First-principles data

formula	symmetry	case	functional	remark	result
Na4UO5	I4/m, #87	+2.25% uniaxial strain along [001]	PBEsol	-	volume 13.2 A^3/atom
ZrTi5S8	Cmmm	+1.5% uniaxial strain along [001]	r2SCAN	doubtful	elastic strain energy 1.552 meV atom⁻¹
Nb5CN4	R-3m, #166	-	vdW-DF3-opt2	-	density of states within about 0.2 eV of the Fermi energy 0.437 states/eV per atom
Ni6AgAu	P4/mmm, #123	spins ferromagnetic	PBEsol	-	density of states within about 0.2 eV of the Fermi energy 1.509 states/eV per atom; spin polarization near the Fermi level -75.86 %; maximum spin magnetic moment on a single atom 0.564 Bohr magnetons
MgHf2B6	P6/mmm, #191	-	r2SCAN	-	volume 9.8 A^3/atom
MgNiO2	Pmmm, #47	-	PBEsol	-	volume 9.0 A^3/atom
AgIrCu2Al2	Fmm2, #42	-	optB88-vdW	-	E_f -0.03 eV atom⁻¹
SbOCl	P4/nmm, #129	on the lattice of GdOCl	HSE06	-	theoretical E_gap 2.45 eV